Crystal	Functional	Remark	Result	experiment
P-3m1 HfTe2(0001) on R3m GeTe(11-20)	r2SCAN+rVV10 with HSE06 band edges	this method failed a lab check: a barrier's change between two metals on one substrate	n-type SBH 0.70 eV	-
OsO2 on diamond(001)	r2SCAN with HSE06 band edges	this method failed its lab check	n-type SBH 3.86 eV; p-type SBH 1.44 eV	-
iron(111)/silicon(111) stack	r2SCAN+rVV10 with HSE06 band edges	this method failed a lab check: a barrier's change between two metals on one substrate	n-type SBH 0.23 eV; p-type SBH 0.89 eV	Fe on Si: Schottky barrier for electrons 0.63 eV (single crystal, (111) face, clean cleaved surface, I-V)
Hf2Au on c-BN(110)	r2SCAN with HSE06 band edges	this method failed its lab check	n-type SBH 3.13 eV; p-type SBH 2.65 eV	-
aluminum(110) contact to monolayer tin disulfide	r2SCAN+rVV10 with HSE06 band edges	the sheet didn't stay whole; this method failed a lab check: a barrier's change between two contacts, against spectra	n-type SBH 1.244 eV; p-type SBH 1.22 eV	-
Mo3P on Si(111)	r2SCAN with HSE06 band edges	this method failed its lab check	n-type SBH 0.50 eV; p-type SBH 0.62 eV	-
TiPt3 on Si(111)	r2SCAN with HSE06 band edges	this method failed its lab check	n-type SBH 0.84 eV; p-type SBH 0.28 eV	-
Ti5Al2C3(0001)/MgRh2O4(111) stack	r2SCAN+rVV10 with HSE06 band edges	this method failed a lab check: a barrier's change between two metals on one substrate	n-type SBH 0.54 eV; p-type SBH 2.58 eV	-